Computed values

Q: What does B3LYP-D4/C-PCM with 12 explicit outer waters give for the uncharged aqueous species [Zn(CH₂N₅)(OH)(H₂O)₃] (trigonal bipyramidal, singlet, ligand bound by 1 ring N; ligand, in any protonation state: 5-aminotetrazolate)?
A: The ⟨r(Zn–N_ring)⟩ is 2.056 Å, the mean Zn–O(hydroxido) bond length is 1.954 Å, the ⟨r(Zn–OH2)⟩ is 2.173 Å, the number of solute–H···OH₂ hydrogen bonds to the outer waters is 7 and the count of accepted hydrogen bonds from outer-sphere water is 6.